compound & space group & system & functional & remark & result \\
\hline
monoclinic HfO2 & P21/c & Be on Hf's site, net spin 1 μB at charge -1 and 0 μB at charge -2 & r2SCAN meta-GGA & it has rearranged away from the named sites; one charge is never the lowest (negative U); such barriers missed their lab check, and real ones can be far lower & classical activation energy for electron capture at charge -1, from the CC diagram 1.36 eV \\
beta-Si3N4 & P63/m & interstitial Fe, net spin 2 μB at charge 0 and 3 μB at charge -1, in a metastable form at charge -1 & DD-r²SCAN & such barriers missed their lab check, and real ones can be far lower & classical activation energy for electron capture at charge 0, from the CC diagram 0.00 eV; Marcus-theory energy barrier to electron capture, initial charge 0 0.01 eV \\
c-elemental silicon & - & N substitutional (N_Si), total spin moment of 1 μB in the 0 charge state and 0 μB in the -1 charge state & HISS & from an extrapolated curve; such barriers missed their lab check, and real ones can be far lower & classical hole capture barrier at charge -1 from the configuration coordinate diagram 0.62 eV \\
4H-carborundum & - & Ca atom occupying a Si lattice site (Ca_Si), quasi-cubic Si site, spin moment 1 μB in charge state +1 and 2 μB in charge state 0 & HSE06 hybrid DFT & the spin is unsure; may be a broken-symmetry spin state; from an extrapolated curve; such barriers missed their lab check, and real ones can be far lower & classical hole capture barrier at charge 0 from the configuration coordinate diagram 0.03 eV \\
wurtzite gallium(III) nitride & P6_3mc, hexagonal & N vacancy complexed with an In atom occupying a Ga lattice site (V_N–In_Ga), total spin moment of 0 μB in the +1 charge state and 1 μB in the 0 charge state & r2SCAN meta-GGA & one charge would lose its carrier to a band; such barriers missed their lab check, and real ones can be far lower & classical activation energy for electron capture at charge +1, from the CC diagram 0.17 eV; classical hole capture barrier at charge 0 from the configuration coordinate diagram 1.43 eV \\
β-Ga2O3 & C2/m & vacancy of Ga, on the Ga site with 4 O neighbours at a mean 1.84 Å, net spin 2 μB at charge -1 and 1 μB at charge -2, in a metastable form at charge -2 & HISS & one charge is never the lowest (negative U); from an extrapolated curve; such barriers missed their lab check, and real ones can be far lower & classical activation energy for electron capture at charge -1, from the CC diagram 0.21 eV \\
monoclinic zirconium oxide & P2_1/c, monoclinic & O vacancy (V_O), O site with Zr coordination number 3 and average bond distance 2.09 Å, supercell moment 1 μB for charge +1, 0 μB for charge 0, metastable atomic arrangement for charge 0 & HSE06 hybrid DFT & such barriers missed their lab check, and real ones can be far lower & classical activation energy for electron capture at charge +1, from the CC diagram 0.03 eV; Marcus-theory energy barrier to electron capture, initial charge +1 0.02 eV \\
indium gallium zinc oxide (InGaZnO4) & P2/m, monoclinic & oxygen–gallium divacancy (V_O–V_Ga), no cation disorder, O site with first shell of 2 Ga + 2 Zn at mean distance 1.99 Å, net spin moment 2 μB in charge state +1 and 1 μB in charge state 0 & HISS & one charge is never the lowest (negative U); from an extrapolated curve; such barriers missed their lab check, and real ones can be far lower & classical activation energy for electron capture at charge +1, from the CC diagram 0.27 eV; classical hole capture barrier at charge 0 from the configuration coordinate diagram 0.01 eV \\
low quartz (silicon dioxide) & - & H in an interstitial position complexed with a B atom occupying a Si lattice site (H_i–B_Si), total spin moment of 1 μB in the +1 charge state and 0 μB in the 0 charge state & DD-r²SCAN & one vibration describes it poorly; the carrier changes its orbital on the way; from an extrapolated curve; such barriers missed their lab check, and real ones can be far lower & classical hole capture barrier at charge 0 from the configuration coordinate diagram 0.00 eV \\